Calculations on a neutral vacancy on the Au sublattice (site 2 of 3) in CuAu$_{4}$Sr$_{2}$Si$_{3}$ (P$\bar{4}$m2) (30-atom supercell) with PBEsol yield an average DOS within approximately ±0.4 eV of the Fermi level of 0.381 states/eV per atom.
With HSE06, we obtain for a Pb dopant on a Ta site in Ta$_{2}$Si (I4/mcm) (sublattice concentration 1/16) an average DOS within approximately ±0.4 eV of the Fermi level of 0.419 states/eV per atom.
With MS1, we obtain for a neutral vacancy on the S sublattice (site 1 of 5) in TaZr$_{2}$Hf$_{2}$S$_{10}$ (P$\bar{3}$m1) (45-atom supercell) an average DOS within approximately ±0.4 eV of the Fermi level of 0.319 states/eV per atom.
Calculations on a neutral vacancy on the Nb sublattice (site 1 of 2) in WNb$_{4}$TiC$_{4}$ (P$\bar{1}$) (30-atom supercell) with r2SCAN+SOC yield an average DOS within approximately ±0.4 eV of the Fermi level of 0.392 states/eV per atom.
With HSE06, we obtain for a neutral vacancy on the O sublattice (site 1 of 2) in AgSr$_{5}$O$_{6}$ (C2/m) (36-atom supercell) an average DOS within approximately ±0.4 eV of the Fermi level of 0.266 states/eV per atom.
With TM, we obtain for Lu substituting for Y in AlB2-type YB2 (P6/mmm) (1 in 8) an average DOS within approximately ±0.4 eV of the Fermi level of 0.315 states/eV per atom.
With LDA, we obtain for a W dopant on a Ta site in Ni$_{9}$TaSb$_{2}$ (P4/mmm) (sublattice concentration 1/4) an average DOS within approximately ±0.4 eV of the Fermi level of 0.729 states/eV per atom.
Calculations on O substituting for N in Ca4Sn2N (I41/amd) (1 in 4) with PBEsol yield an average DOS within approximately ±0.4 eV of the Fermi level of 0.479 states/eV per atom.
With PBEsol, we obtain for a neutral vacancy on the Zn sublattice (4-fold site) in Zn$_{2}$Pd$_{2}$Ca (I4/mmm) (30-atom supercell) an average DOS within approximately ±0.4 eV of the Fermi level of 0.327 states/eV per atom.
With HSE12s, we obtain for TaNb$_{4}$TiC$_{6}$ (P1) an average DOS within approximately ±0.4 eV of the Fermi level of 0.273 states/eV per atom.
Calculations on Zn$_{6}$Ag$_{2}$Mg (C2/m) with LDA yield an average DOS within approximately ±0.4 eV of the Fermi level of 0.275 states/eV per atom.
Calculations on a Ta dopant on a W site (12-fold site) in WTi (R3) (sublattice concentration 1/16) with WC yield an average DOS within approximately ±0.4 eV of the Fermi level of 1.095 states/eV per atom.